{"compound": "YPdSn2", "space_group": "Cmcm", "system": "(021) surface", "method": "r2SCAN meta-GGA", "WF [eV]": 3.32}
{"compound": "tetragonal LaNiAsH (1 0 1)", "space_group": "P4/nmm", "system": "nonmagnetic calculation", "method": "r2SCAN meta-GGA", "WF [eV]": 4.00}
{"compound": "hexagonal YCu2Ga3 (30-31)", "space_group": "P6/mmm", "method": "r²SCAN+rVV10", "E_surf [J/m2]": 1.35}
{"compound": "Co6Ni5", "space_group": "P-1", "method": "r2SCAN meta-GGA", "maximum local magnetic moment [μB]": 2.01, "saturation magnetisation μ_0M_s [T]": 1.45, "absolute value of the spin polarization at EF [%]": 69, "energy by which FM order is favored over the best competing order [meV per magnetic atom]": 85}